{"formula": "SrAsO3", "sg": "P1", "xc": "r²SCAN", "VB1–VB2 splitting [eV]": 0.74}
{"formula": "GeH2Pa2Sb", "sg": "P-3m1", "xc": "r²SCAN", "first-neighbor distance r(Pa–H) [Å]": 2.29, "first-neighbor distance r(Pa–Ge) [Å]": 2.93, "first-neighbor distance r(Sb–H) [Å]": 3.10}
{"formula": "C20H16N14Ni", "sg": "P-1", "xc": "r²SCAN+rVV10", "depth of the other spin channel's band edge below the valence band maximum [eV]": 0.40, "absolute difference between majority- and minority-spin CBM energies [eV]": 0.04}
{"formula": "F5GaMg", "sg": "C2221", "xc": "r²SCAN", "electron effective mass along c [m₀]": 0.56, "b-axis electron effective mass [m₀]": 0.56, "electron effective mass along the a axis [m₀]": 0.60}
{"formula": "At3CsRb2", "sg": "P-3m1", "xc": "r²SCAN+rVV10", "mean Bader basin volume V_Bader of Cs [Å^3]": 42.8, "mean Bader basin volume V_Bader of Rb [Å^3]": 31.6, "mean Bader basin volume V_Bader of At [Å^3]": 71.0}
{"formula": "CuIrZn4", "sg": "Cmcm", "xc": "r²SCAN", "interband contribution to ε_2 at 0.5 eV": 32, "interband contribution to ε_2 at 0.75 eV": 36, "interband contribution to ε_2 at 1 eV": 32, "interband contribution to ε_2 at 1.25 eV": 25, "interband contribution to ε_2 at 1.5 eV": 24, "interband contribution to ε_2 at 2 eV": 22}
{"formula": "Cl4F2K2Mo", "sg": "P-1", "xc": "r²SCAN+U", "b-axis electron effective mass [m₀]": 2.4}
{"formula": "Ca3FeMn7O24Sr5", "sg": "Cm", "xc": "r²SCAN+U", "average QTAIM charge of Sr [e]": 1.61, "average QTAIM charge of Ca [e]": 1.63, "average QTAIM charge of Mn [e]": 2.02, "average QTAIM charge of Fe [e]": 1.97, "average QTAIM charge of O [e]": -1.21}
{"formula": "Ag6Mo10O33", "sg": "P-1", "xc": "r²SCAN", "mean Bader basin volume V_Bader of Ag [Å^3]": 18.6, "mean Bader basin volume V_Bader of Mo [Å^3]": 9.2, "mean Bader basin volume V_Bader of O [Å^3]": 13.6}
{"formula": "FeTi6Zn2", "sg": "P-62m", "xc": "r²SCAN", "DOS at E_F [per eV per atom]": 1.19}
{"formula": "Ir7La3Ni2", "sg": "R-3m", "xc": "r²SCAN", "ΔE_f [eV/atom]": -0.61}
{"formula": "BaFeAtO6", "sg": "P312", "xc": "r²SCAN+U", "m_h* (ab plane) [m₀]": 8.5, "hole mass parallel to the c-axis [m₀]": 18}